FePd4Co2Pt2 in C2/m, #12 by HSE06 (remark: doubtful: it includes the strain energy of another functional's geometry) => energy of mixing ΔE_mix (reference states: FePd4Pt4 and FePd4Co4, both in space group C2/m) -75.99 meV per atom